Simulation summary

Q: What does the study of a defect (r2SCAN, against HSE06's band edges) give for lithium in an interstitial position (Li$_\text{i}$) in ordered Sn$_{0.5}$Ge$_{0.25}$Si$_{0.25}$ [I$\bar{4}$2d, no. 122]?
A: The defect's formation energy in mid-gap, under the growth that favours it is 0.30 eV and the interstitial's formation energy in mid-gap, from its element is -0.35 eV.

Q: What does the study of a defect (r2SCAN+rVV10, against HSE06's band edges) give for bromine in an interstitial position (Br$_\text{i}$) in Ga$_{4}$SnSb$_{2}$Te [I$\bar{4}$2m, no. 121]?
A: The defect's formation energy in mid-gap, under the growth that favours it is 2.34 eV and the interstitial's formation energy in mid-gap, from its element is 1.03 eV.

Task: estimate the the study of a defect (r2SCAN, against HSE06's band edges) result for Ca on Zr's site in monoclinic ZrO2 [P21/c].
Answer: defect's formation energy in mid-gap, under the growth that favours it 0.45 eV

Task: estimate the the study of a defect (r2SCAN, against HSE06's band edges) result for a bismuth dopant on a zirconium site (Bi$_\text{Zr}$) in Zr$_{3}$O$_{3}$N$_{2}$ [Cmcm, no. 63].
Answer: defect's formation energy in mid-gap, under the growth that favours it 4.86 eV

Task: estimate the the study of a defect (r2SCAN, against HSE06's band edges) result for an aluminum dopant on a titanium site (Al$_\text{Ti}$) in strontium titanium oxide Sr$_{2}$Ti$_{3}$O$_{8}$ [C2/m, no. 12].
Answer: defect's formation energy in mid-gap, under the growth that favours it 0.66 eV

Q: What does the study of a defect (r2SCAN, against HSE06's band edges, with one trapped carrier's self-interaction removed) give for a lutetium dopant on a titanium site (Lu$_\text{Ti}$) in barium strontium titanium oxide BaSr$_{3}$Ti$_{4}$O$_{12}$ [I4mm, no. 107]?
A: The defect's formation energy in mid-gap, under the growth that favours it is 0.86 eV.

Q: What does the study of a defect (r2SCAN+rVV10, against HSE06's band edges) give for fluorine in an interstitial position (F$_\text{i}$) in beta-arsenic tritelluride?
A: The defect's formation energy in mid-gap, under the growth that favours it is 1.08 eV and the interstitial's formation energy in mid-gap, from its element is -1.98 eV.

Task: estimate the the study of a defect (r2SCAN, against HSE06's band edges) result for a lead dopant on a magnesium site (Pb$_\text{Mg}$) in ordered Mg$_{0.125}$Zn$_{0.875}$O [P3m1, no. 156].
Answer: defect's formation energy in mid-gap, under the growth that favours it 1.05 eV

Q: What does the study of a defect (r2SCAN, against HSE06's band edges, with one trapped carrier's self-interaction removed) give for Zn on Pb's site in PbZrO3 [Pbam]?
A: The defect's formation energy in mid-gap, under the growth that favours it is 1.29 eV.

Q: What does the study of a defect (r2SCAN, against HSE06's band edges) give for hydrogen in an interstitial position (H$_\text{i}$) in ν-dysprosium borate?
A: The defect's formation energy in mid-gap, under the growth that favours it is 1.28 eV.

Q: What does the study of a defect (r2SCAN, against HSE06's band edges) give for carbon in an interstitial position (C$_\text{i}$) in Ga$_{2}$SiSe [I$\bar{4}$2d, no. 122]?
A: The defect's formation energy in mid-gap, under the growth that favours it is 4.09 eV and the interstitial's formation energy in mid-gap, from its element is 3.49 eV.

Q: What does the study of a defect (r2SCAN, against HSE06's band edges) give for copper in an interstitial position (Cu$_\text{i}$) in magnesium boron nitride (Mg$_{3}$BN$_{3}$) [P4/mmm, no. 123]?
A: The defect's formation energy in mid-gap, under the growth that favours it is 4.04 eV and the interstitial's formation energy in mid-gap, from its element is 4.04 eV.